Crystal  Symmetry  Case  Functional  Remark  WF [eV]
BaZnAlSi2  I-4m2  (100) surface, 8.9 Å film  PBEsol+D3(BJ)  -  3.47
BaInTeO6  P312  (11-20) facet, 8.2 Å thin film  HISS  -  8.08
Cr5Ir  P4/mmm  (110) facet, 4.0 Å thin film  r²SCAN  doubtful  4.78
Ni3Cu2Al  P-3m1  (0001) facet, 12.3 Å thin film  HSE  -  4.77
TaNbPd  P4/nmm  (100) facet, 6.5 Å thin film  r2SCAN+SOC  -  3.87
YAgSn  P63mc  (10-10) surface, 12.1 Å film  GGA-PBEsol  -  4.59
Co2ZnGe  P4/mmm  (110) surface, 4.0 Å film  GGA-PBEsol  -  4.77
IrInO4  P2/c  (001) surface, 10.6 Å film  r²SCAN  -  5.90
HfAgGe2  P4/nmm  (100) facet, 9.6 Å thin film  rev-vdW-DF2  -  4.69
TiCo2Al2  R3m  (11-20) facet, 6.9 Å thin film  GGA-PBEsol  -  3.87
Mo2CSi  P-6m2  (11-20) facet, 8.9 Å thin film  HISS  -  4.32
AuIn  -  thin (001)-oriented layer, ~13 Å thick  HISS+SOC  -  4.57
HfNbTi3C5  I4mm  (110) facet, 6.6 Å thin film  r²SCAN  -  3.91
V2Co2Zn  P4/mbm  (100) facet, 10.1 Å thin film  DFT-LDA  -  3.87
WPt4Cu3  I4/mmm  (100) facet, 5.8 Å thin film  HSE  -  5.13
Sc5Co4Pd  P4/mmm  (110) surface, 8.7 Å film  GGA-PBEsol  -  3.92